According to PBEsol+DMFT, Mn2CrTe6 (C2/m, no. 12) has a largest lasting moment of a d shell in the paramagnet of 3.154 μB and a largest instantaneous moment of a d shell of 3.404 μB.
At the PBEsol+DMFT level, Sr2Cu3O5 (Cmmm, no. 65) shows a largest lasting moment of a d shell in the paramagnet of 0.335 μB, a largest instantaneous moment of a d shell of 0.906 μB and a mass enhancement of the quasiparticles of 3.058.